Simulation summary

Crystal  Symmetry  Case  Theory  Remark  Magnetization M [μB/atom]  measured
La2CoNi7Zn2  P-6m2  +3% biaxial strain in (0001), no Poisson relaxation  r²SCAN  -  0.21  -
Ba2Fe4P3Br3  Amm2  +1.5% uniaxial strain along [100]  GGA-PBEsol  -  0.88  -
VO (vanadium(II) oxide)  R-3m  uniaxial [0001] strain of -1%  GGA-PBE  -  0.00  -
CoZnO2  P3m1  biaxially strained by -2% in the (0001) plane  LDA  not the ground state  0.64  -
NiWO4  P2/c  +0.75% biaxial strain in the (001) plane  GGA-PBE  -  0.33  -
CaY2CrO6  R-3  4 GPa  LDA  -  0.20  -
CoPd3  P-6m2  2 GPa  optB88-vdW  -  0.65  CoPd3 (phase not stated) at ambient pressure: saturation moment per atom = 0.85 μB (extrapolated to 0 K and infinite field, magnetic induction)
MnFe2  Fmmm  +1.5% shear strain between [001] and [100]  GGA-PBEsol  -  1.70  -
VS2 (vanadium(IV) sulfide)  -  2D sheet  r²SCAN  doubtful  0.24  -
CoPtNi2  P4mm  -  GGA-PBE  -  0.85  -
CoPbSn2  Cmce  -  GGA-PBE  -  0.00  -
NaCuCoO2  Pnma  -  PBE+U  -  0.60  -